Computed values

IrAl3 [P63/mmc], isolated 1.94 nm thick (10-10) slab, 16 atomic layers, both faces Al-terminated, 300 K, current along [1-210] | RPBE on rescaled r2SCAN geometries (remark: not checked against measurements; partly reconstructed from the ideal cut) | conductance per unit width in the ballistic limit (Fermi energy shifted by -0.2 eV) 11.4 G₀/nm | conductance per unit width in the ballistic limit (Fermi energy shifted by -0.1 eV) 10.1 G₀/nm | conductance per unit width in the ballistic limit (Fermi energy shifted by +0.1 eV) 8.79 G₀/nm | conductance per unit width in the ballistic limit (Fermi energy shifted by +0.2 eV) 7.84 G₀/nm
the gas-phase abstraction Ga(C2H5)3 + CF3 → Ga(CH3CH)(C2H5)2 + CHF3 | ωB97M-V//ωB97X-D3(BJ) | Eckart transmission coefficient for the highest-energy transition state at 100 °C 2.8 | Eckart transmission coefficient for the highest-energy transition state at 200 °C 1.9 | Eckart transmission coefficient for the highest-energy transition state at 300 °C 1.6 | Eckart transmission coefficient for the highest-energy transition state at 400 °C 1.4